I4/m Nb5Se4(100) on Fm-3m NaCl(100), fit 3 / r²SCAN+rVV10 (remark: this method failed a lab check: work of separation) / W_sep: 0.132 J m-2
Si(110) (Fd3̄m)/Ca₂SnO₄(101) (Pbam), fit 2 / r²SCAN+rVV10 / W_sep: 1.66 J m-2 / minimum interfacial distance: 1.63 Å / dipole-induced potential shift at the interface: 1.92 eV
CdS(111)A (F4̄3m)/InSe(0001) (P6₃/mmc) / r²SCAN+rVV10 / W_sep: 0.369 J m-2 / minimum interfacial distance: 3.06 Å / dipole-induced potential shift at the interface: 0.421 eV
P-4m2 AlGaAs2(100) [zincblende (110)] on I-43m Li3NbO4(110) / r²SCAN+rVV10 / W_sep: 0.793 J m-2 / minimum interfacial distance: 1.83 Å / dipole-induced potential shift at the interface: 1.68 eV